DFT results

Crystal; Space group; Functional; Result
Ra5Ge3; I4/mcm; r²SCAN; formation energy per atom -0.5 eV per atom
AgBa₂LiAs₂; #187; r²SCAN+rVV10; "electron density-of-states effective mass 1.25 m0; minimum directional electron effective mass 0.32 m0; heaviest principal electron mass 1.18 m0; energy separation to the next conduction band at the CBM 0.20 eV; hole density-of-states effective mass 0.53 m0; hole effective mass in the lightest direction 0.21 m0"